Computed values

With PBE+D3(BJ), we obtain for ZnSCl [P2_1/m] a mean distance between the zinc site and the 2 closest atoms of 2.373 angstrom.